DFT results

The (110) surface of Tl2AsSe (P4/mmm) was studied in r2SCAN meta-GGA, where its specific surface energy equals 0.26 J/m^2. The (101) facet of orthorhombic Ga3 Zr2 (Fdd2, no. 43) was studied in r2SCAN meta-GGA, where its specific surface energy equals 1.73 J/m^2. The (310) facet of orthorhombic Ir1 O4 Sn1 (Cmmm, no. 65) was studied in r2SCAN meta-GGA, where its specific surface energy equals 1.56 J/m^2. Within r²SCAN+rVV10, the (11-3) facet of monoclinic Ba3 O6 Ru1 (P2_1/c, no. 14) is found to have a specific surface energy of 0.75 J/m^2. Within r2SCAN meta-GGA, the (10-14) facet of rhombohedral ordered LiBr0.2Cl0.8 (R-3m, no. 166) is found to have a specific surface energy of 0.27 J/m^2. Within r2SCAN meta-GGA, the (110) facet of HP3-SiS2 is found to have a specific surface energy of 0.67 J/m^2. The (111) surface of EuH2 (Pnma) was studied in r2SCAN meta-GGA, where its specific surface energy equals 0.69 J/m^2. Within r²SCAN+rVV10, the (102) facet of tetragonal Cd2 In1 Li1 Te4 (I-42m, no. 121) is found to have a specific surface energy of 0.41 J/m^2. The (110) surface of YCu6O8 (Fm-3m) was studied in r2SCAN meta-GGA, where its specific surface energy equals 0.89 J/m^2. The (201) facet of orthorhombic Ca3 Te4 Y1 (Cmmm, no. 65) was studied in r²SCAN+rVV10, where its specific surface energy equals 0.49 J/m^2. Within r²SCAN+D4, the (013) facet of orthorhombic Bi2 Cl1 I1 S2 (Pmm2, no. 25) is found to have a specific surface energy of 0.19 J/m^2. The (102) facet of tetragonal B3 Mo5 (I4/mcm, no. 140) was studied in r2SCAN meta-GGA, where its specific surface energy equals 3.09 J/m^2. The (0001) facet of rhombohedral As2 Li8 Se1 (R-3m, no. 166) was studied in r²SCAN+rVV10, where its specific surface energy equals 0.46 J/m^2. The (130) facet of tetragonal Si1 Zr3 (P4_2/n, no. 86) was studied in r²SCAN+rVV10, where its specific surface energy equals 2.14 J/m^2. The (010) facet of orthorhombic Ni1 Ta1 V1 (Amm2, no. 38) (spin-restricted) was studied in r2SCAN meta-GGA, where its specific surface energy equals 2.92 J/m^2. Within r2SCAN meta-GGA, the (101) facet of monoclinic C1 N1 Sc4 (P2/m, no. 10) is found to have a specific surface energy of 1.31 J/m^2. The (30-2) surface of Zr2V3Si4 (P21/c) was studied in r2SCAN meta-GGA, where its specific surface energy equals 2.41 J/m^2. Within r2SCAN meta-GGA, the (10-12) facet of hexagonal C2 Tl1 Zr3 (P6_3/mmc, no. 194) is found to have a specific surface energy of 1.99 J/m^2. Within r2SCAN meta-GGA, the (11-21) facet of hexagonal B2 La1 Ni8 Sr1 (P6/mmm, no. 191) (spin-restricted) is found to have a specific surface energy of 1.83 J/m^2. Within r²SCAN+rVV10, the (103) facet of orthorhombic Br3 In1 Mg1 (Pnma, no. 62) is found to have a specific surface energy of 0.23 J/m^2. The (001) facet of tetragonal Ba2 O6 Sc2 Sr1 (I4/mmm, no. 139) was studied in r2SCAN meta-GGA, where its specific surface energy equals 0.55 J/m^2. The (331) facet of cubic Hf1 Mo1 Nb2 (F-43m, no. 216) was studied in r2SCAN meta-GGA, where its specific surface energy equals 2.35 J/m^2. The (012) facet of orthorhombic Pb1 S2 Y4 (Cmcm, no. 63) was studied in r²SCAN+rVV10, where its specific surface energy equals 1.15 J/m^2. Within r²SCAN+rVV10, the (103) facet of tetragonal Cd4 S2 Se1 Te1 (I-42m, no. 121) is found to have a specific surface energy of 0.61 J/m^2. Within r2SCAN meta-GGA, the (21-30) facet of hexagonal Ir3 Zn1 (P6_3/mmc, no. 194) is found to have a specific surface energy of 2.02 J/m^2. Within r²SCAN+rVV10, the (0001) surface of NaSiP (P63mc) is found to have a specific surface energy of 0.70 J/m^2. Within r2SCAN meta-GGA, the (100) facet of cubic B12 Ca1 (Fm-3m, no. 225) is found to have a specific surface energy of 2.41 J/m^2. The (110) facet of cubic V1 W3 (Fm-3m, no. 225) was studied in r2SCAN meta-GGA, where its specific surface energy equals 3.44 J/m^2. The (10-12) facet of hexagonal La1 Pb1 Zn1 (P6_3/mmc, no. 194) was studied in r2SCAN meta-GGA, where its specific surface energy equals 0.98 J/m^2. Within DFT (PBEsol), the (110) facet of tetragonal In1 Sb2 Se1 (P4/mmm, no. 123) is found to have a specific surface energy of 0.27 J/m^2. The (11-3) surface of La8Ag7AuO16 (P-1) was studied in r2SCAN meta-GGA, where its specific surface energy equals 0.57 J/m^2. Within r2SCAN meta-GGA, the (001) facet of monoclinic ordered NiGe0.75Si0.25 (P2_1/m, no. 11) (spin-restricted) is found to have a specific surface energy of 1.53 J/m^2.